DFT results

- Cs3RbMg4Bi4 (No. 107): LDA (remark: doubtful: it includes the strain energy of another functional's geometry) mixing energy relative to CsMgBi and RbMgBi in the P4/nmm structure 1.863 meV per atom